First-principles data

r2SCAN+rVV10+SOC gives V₂Cu₄RbCsS₈ [Pm] a ΔE_f of -1.05 eV per atom. r2SCAN+rVV10 gives layered perovskite rubidium tetrafluoromanganate(II) (remark: not the ground state) a maximum spin magnetic moment on a single atom of 4.412 Bohr magnetons.